Computed values

| Compound | Symmetry | System | Method | Remark | Result |
|---|---|---|---|---|---|
| AlB2-type tantalum diboride | - | - | r²SCAN | - | average DOS within approximately ±0.4 eV of the Fermi level 0.328 states/eV per atom; directionally averaged bare plasma frequency 9.349 eV; unscreened plasma energy in the basal plane 9.206 eV; bare c-axis plasma frequency ωp,c 9.630 eV; ρ0λ averaged over transport directions 5.725 10⁻¹⁶ Ω m²; ρλ figure of merit for basal-plane transport 5.825 10⁻¹⁶ Ω m² |
| Rh₂IrCu₃ | Amm2, #38 | - | SOGGA | - | average DOS within approximately ±0.4 eV of the Fermi level 1.097 states/eV per atom |
| Ag3Cu2 | C2/m | - | r²SCAN+SOC | - | average DOS within approximately ±0.4 eV of the Fermi level 0.266 states/eV per atom |
| Zn₂Pd₃PtSi₄ | C2, #5 | - | r²SCAN | - | average DOS within approximately ±0.4 eV of the Fermi level 0.282 states/eV per atom; ω_max(Γ) of the simulation cell 396.8 cm⁻¹; ΔE_mix vs. C2/m ZnPt₂Si₂ and C2/m ZnPd₂Si₂ -4.137 meV/atom |
| TiMo₃Si₂C₆ | P3m1, #156 | ε_[0001] = +0.75%, uniaxial | r²SCAN-L | - | average DOS within approximately ±0.4 eV of the Fermi level 0.444 states/eV per atom; energy relative to the unstrained structure 0.672 meV/atom; longitudinal stress in uniaxial tension (+) or compression (−) 2.304 GPa |
| Ag2Au4In | Cm | - | HISS | - | average DOS within approximately ±0.4 eV of the Fermi level 0.228 states/eV per atom; ΔE_mix vs. C2/m Ag₆In and C2/m Au₆In -44.97 meV/atom |
| Sc₆Sn₂SiTe₃ | C2/m, #12 | under an applied pressure of 1 GPa | HSEsol+SOC | - | average DOS within approximately ±0.4 eV of the Fermi level 0.176 states/eV per atom |
| CaMgGa₂Al | F222, #22 | - | LDA | - | average DOS within approximately ±0.4 eV of the Fermi level 0.266 states/eV per atom |
| Ga3Al3N2Sb4 | P3m1 | - | TASK | - | average DOS within approximately ±0.4 eV of the Fermi level 0.149 states/eV per atom |
| WTe2O8 | P-3m1 | - | r²SCAN | - | average DOS within approximately ±0.4 eV of the Fermi level 0.216 states/eV per atom |
| Ti₃CoRh₂ | P4/mmm, #123 | - | HSE | - | average DOS within approximately ±0.4 eV of the Fermi level 0.438 states/eV per atom; maximum local spin moment 1.790 Bohr magnetons |
| Cu₅Sn | P2/m, #10 | - | r²SCAN+SOC | - | average DOS within approximately ±0.4 eV of the Fermi level 0.268 states/eV per atom |
| B2 VRu | - | - | PBEsol+SOC | - | average DOS within approximately ±0.4 eV of the Fermi level 1.619 states/eV per atom |
| Cr₃IrN | Pm3̄m, #221 | - | r²SCAN | - | average DOS within approximately ±0.4 eV of the Fermi level 1.158 states/eV per atom |
| Au₃Pd | Fmmm, #69 | - | r²SCAN+rVV10 | - | average DOS within approximately ±0.4 eV of the Fermi level 0.298 states/eV per atom |
| Zr₆AlGa₂N₃ | C2/m, #12 | - | GGA-PBEsol | - | average DOS within approximately ±0.4 eV of the Fermi level 0.369 states/eV per atom; Voigt–Reuss–Hill shear modulus 82.34 GPa; Hill Young's modulus EH 208.9 GPa; ω_max(Γ) of the simulation cell 528.5 cm⁻¹; ΔE_mix vs. R3̄m Zr₂GaN and R3̄m Zr₂AlN 3.349 meV/atom; polycrystalline Poisson's ratio ν (Hill average) 0.268 |
| LaScCo4Ni2C2 | I4/mmm | - | HSE | - | average DOS within approximately ±0.4 eV of the Fermi level 0.253 states/eV per atom; ω_max(Γ) of the simulation cell 704.0 cm⁻¹ |
| Sr₂MgGa₇ | C222, #21 | - | HSE12s | - | average DOS within approximately ±0.4 eV of the Fermi level 0.244 states/eV per atom |
| Al₆AsPS₄ | C2/m, #12 | - | HSE | - | average DOS within approximately ±0.4 eV of the Fermi level 0.242 states/eV per atom |
| NiPd₃In₈ | Pm3̄m, #221 | - | HSE | doubtful | average DOS within approximately ±0.4 eV of the Fermi level 0.300 states/eV per atom |
| BeZnPb₂Sb₂As₂ | P1, #1 | - | optB86b-vdW | - | average DOS within approximately ±0.4 eV of the Fermi level 0.178 states/eV per atom |
| ordered Mg₀.₅Zn₁.₅Cu | Cmmm, #65 | - | r²SCAN | - | average DOS within approximately ±0.4 eV of the Fermi level 0.274 states/eV per atom; ω_max(Γ) of the simulation cell 307.3 cm⁻¹ |
| HfZr₃Ta₄N₄ | I4mm, #107 | - | r²SCAN+SOC | - | average DOS within approximately ±0.4 eV of the Fermi level 0.419 states/eV per atom |
| Sn₃C₅ | P4̄3m, #215 | - | HSE | - | average DOS within approximately ±0.4 eV of the Fermi level 0.137 states/eV per atom |
| SrCaRh₄Sn₄ | Cmmm, #65 | - | rev-vdW-DF2 | - | average DOS within approximately ±0.4 eV of the Fermi level 0.467 states/eV per atom; ω_max(Γ) of the simulation cell 216.9 cm⁻¹; ΔE_mix vs. I4/mmm SrRh₂Sn₂ and I4/mmm CaRh₂Sn₂ 1.596 meV/atom |
| Si₃P₄ | Fd3̄m, #227 | - | v2-sregTM | doubtful | average DOS within approximately ±0.4 eV of the Fermi level 0.340 states/eV per atom |
| HfTi₅Mo₂Ga₄ | C2/m, #12 | (001)-plane biaxial strain: +2.4%, cell clamped out of plane | GGA-PBEsol | - | average DOS within approximately ±0.4 eV of the Fermi level 0.629 states/eV per atom; energy relative to the unstrained structure 18.14 meV/atom; mean in-plane stress (negative in compression) 7.327 GPa |
| Hf3Ru2Ga | P4/mmm | - | r²SCAN | - | average DOS within approximately ±0.4 eV of the Fermi level 0.591 states/eV per atom; ω_max(Γ) of the simulation cell 213.6 cm⁻¹ |
| LaLuAg₂O₂ | Imma, #74 | - | MS1 | - | average DOS within approximately ±0.4 eV of the Fermi level 0.235 states/eV per atom |
| Sn₂PbGeSe₈ | P2/m, #10 | sheared by +3% between the [100] and [010] axes | HSE | - | average DOS within approximately ±0.4 eV of the Fermi level 0.401 states/eV per atom |
| Nb₃Te₄ | P6₃/m, #176 | - | vdW-DF3-opt2 | - | average DOS within approximately ±0.4 eV of the Fermi level 0.465 states/eV per atom |
| LaCoSi | P4/nmm, #129 | - | rev-vdW-DF2 | - | average DOS within approximately ±0.4 eV of the Fermi level 0.715 states/eV per atom; spin polarisation near the Fermi level 9.93 %; maximum local spin moment 0.423 Bohr magnetons |